Computed values

Calculations on neutral Ni_Si in tetragonal ZrNi5Si (space group P4/mmm) (28-atom cell) with DFT-LDA yield a density of electronic states g(E) within roughly 0.4 eV on either side of the Fermi level of 0.501 states/eV per atom.

Calculations on monoclinic Zr2Ti3Si4 (space group P2_1/c) with TM yield a density of electronic states g(E) within roughly 0.4 eV on either side of the Fermi level of 0.620 states/eV per atom.

With vdW-DF2, we obtain for Pb_Sb in cubic Hf6InSb (space group Pm-3) (1 in 4) a density of electronic states g(E) within roughly 0.4 eV on either side of the Fermi level of 1.161 states/eV per atom.

Calculations on rhombohedral Ir3S8 (space group R-3) with HISS yield a density of electronic states g(E) within roughly 0.4 eV on either side of the Fermi level of 0.168 states/eV per atom.

Calculations on monoclinic Mg4Pd9AuP4 (space group Cm) (close pair) with DFT (PBEsol) yield a density of electronic states g(E) within roughly 0.4 eV on either side of the Fermi level of 0.266 states/eV per atom.

Calculations on neutral Ir_Ni in monoclinic CaIrNi (space group C2/m) (36-atom cell) with r2SCAN meta-GGA yield a density of electronic states g(E) within roughly 0.4 eV on either side of the Fermi level of 0.668 states/eV per atom.

Calculations on Bi_Nb (site 2 of 2) in trigonal SnNb2MoS8 (space group P3m1) (1 in 6) with r2SCAN+D3(BJ) yield a density of electronic states g(E) within roughly 0.4 eV on either side of the Fermi level of 0.236 states/eV per atom, a spin polarization near the Fermi level of -22.16 % and a largest single-site spin moment (m_max) of 0.460 μ_B.

With HSE06 hybrid DFT, we obtain for A15 Ta3Sn a density of electronic states g(E) within roughly 0.4 eV on either side of the Fermi level of 0.737 states/eV per atom.

Calculations on neutral Cu_Au in hexagonal AuCu3 (space group P6_3/mmc) (24-atom cell) with r2SCAN meta-GGA (remark: doubtful) yield a density of electronic states g(E) within roughly 0.4 eV on either side of the Fermi level of 0.318 states/eV per atom.

With rMS-RPBEl, we obtain for In substituting for Ti in TiS (space group P63/mmc) (1 in 18) a density of electronic states g(E) within roughly 0.4 eV on either side of the Fermi level of 0.574 states/eV per atom.

With HSE03, we obtain for Cu_Ge in D019 Fe3Ge (1 in 6) a density of electronic states g(E) within roughly 0.4 eV on either side of the Fermi level of 0.383 states/eV per atom, a spin polarization near the Fermi level of -41.47 %, a cell spin magnetic moment of 53.35 μ_B and a largest single-site spin moment (m_max) of 3.123 μ_B.

With DFT-LDA, we obtain for monoclinic Sr3Ga2GeSi (space group C2) a density of electronic states g(E) within roughly 0.4 eV on either side of the Fermi level of 0.314 states/eV per atom.

With optB88-vdW, we obtain for tetragonal CaIr2Ge2 (space group I4/mmm) a density of electronic states g(E) within roughly 0.4 eV on either side of the Fermi level of 0.297 states/eV per atom.

With rVV10, we obtain for Sb_Te (site 2 of 2) in trigonal ordered PtSSe0.5Te0.5 (space group P3m1) (1 in 6) a density of electronic states g(E) within roughly 0.4 eV on either side of the Fermi level of 0.267 states/eV per atom.

Calculations on Nb_W in B2 W0.5Mo0.5 (space group Pm-3m) (1 in 16) with r2SCAN+SOC yield a density of electronic states g(E) within roughly 0.4 eV on either side of the Fermi level of 0.485 states/eV per atom.

Calculations on neutral Sc_Ir in trigonal Sc3Ir2NiSn3 (space group P31m) (27-atom cell) with r2SCAN meta-GGA yield a density of electronic states g(E) within roughly 0.4 eV on either side of the Fermi level of 0.376 states/eV per atom.

With HISS, we obtain for neutral Y_Mg in orthorhombic Mg2YAg (space group Cmcm) (32-atom cell) a density of electronic states g(E) within roughly 0.4 eV on either side of the Fermi level of 0.522 states/eV per atom.

With HSEsol, we obtain for tetragonal Ag4Cu (space group I4/mmm) a density of electronic states g(E) within roughly 0.4 eV on either side of the Fermi level of 0.222 states/eV per atom.

With r2SCAN+D3(BJ)-ATM, we obtain for hexagonal CaRh6As4 (space group P-6m2) a density of electronic states g(E) within roughly 0.4 eV on either side of the Fermi level of 0.446 states/eV per atom.

With AM05, we obtain for tetragonal ordered NpAs0.5P0.5 (space group P4/mmm) a density of electronic states g(E) within roughly 0.4 eV on either side of the Fermi level of 2.448 states/eV per atom, a spin polarization near the Fermi level of 86.55 % and a largest single-site spin moment (m_max) of 3.674 μ_B.

With DFT-LDA, we obtain for neutral Vac_Au (site 2 of 3) in orthorhombic Pd2Au5Ag (space group Pbam) (32-atom cell) a density of electronic states g(E) within roughly 0.4 eV on either side of the Fermi level of 0.413 states/eV per atom.

With HISS, we obtain for tetragonal Zr4CuAs (space group P4/mcc) a density of electronic states g(E) within roughly 0.4 eV on either side of the Fermi level of 0.651 states/eV per atom.

With r2SCAN-L, we obtain for Cu_Zn in orthorhombic Ba2ZnSi3 (space group Fmmm) (1 in 4) a density of electronic states g(E) within roughly 0.4 eV on either side of the Fermi level of 0.393 states/eV per atom.

Calculations on Ge_Sb (site 1 of 3) in orthorhombic Ba2AgZn3Sb4 (space group C222) (1 in 12) with HSE06 hybrid DFT (remark: doubtful) yield a density of electronic states g(E) within roughly 0.4 eV on either side of the Fermi level of 0.177 states/eV per atom.

With DFT (PBEsol), we obtain for neutral Li_i in rhombohedral TiBiAl2O6 (space group R3) (40-atom cell) a density of electronic states g(E) within roughly 0.4 eV on either side of the Fermi level of 0.356 states/eV per atom, a spin polarization near the Fermi level of 84.04 %, a cell spin magnetic moment of 4.967 μ_B and a largest single-site spin moment (m_max) of 0.818 μ_B.

With r2SCAN meta-GGA, we obtain for Cu_Pd in rhombohedral SrMgPdAg (space group R3m) (1 in 8) a density of electronic states g(E) within roughly 0.4 eV on either side of the Fermi level of 0.381 states/eV per atom.

Calculations on monoclinic In3B2P2As3 (space group Cm) with r2SCAN meta-GGA yield a density of electronic states g(E) within roughly 0.4 eV on either side of the Fermi level of 0.040 states/eV per atom.

Calculations on neutral C_i in hexagonal W2Cr2CN3 (space group P-6m2) (32-atom cell) with HSE06 hybrid DFT yield a density of electronic states g(E) within roughly 0.4 eV on either side of the Fermi level of 0.352 states/eV per atom.

Calculations on S_P (next to 4 Nb, 4 P and 1 Ta) in tetragonal ordered Ta0.5Nb0.5SiP (space group P4mm) (1 in 16) with r2SCAN+SOC yield a density of electronic states g(E) within roughly 0.4 eV on either side of the Fermi level of 0.222 states/eV per atom.

Calculations on Bi_Nb in cubic Rb2NbCl6 (space group Fm-3m) (1 in 4) with HSE03 (remark: doubtful: the average over energy may be far from the value at the Fermi level itself, and can even change the other way) yield a density of electronic states g(E) within roughly 0.4 eV on either side of the Fermi level of 0.578 states/eV per atom.

Calculations on monoclinic MnVB6 (space group Cm) with WC yield a density of electronic states g(E) within roughly 0.4 eV on either side of the Fermi level of 0.319 states/eV per atom, a spin polarization near the Fermi level of 6.78 % and a largest single-site spin moment (m_max) of 0.819 μ_B.

With HSE06 hybrid DFT, we obtain for neutral B_i in tetragonal Rh8Al (space group I4/mmm) (27-atom cell) a density of electronic states g(E) within roughly 0.4 eV on either side of the Fermi level of 0.897 states/eV per atom.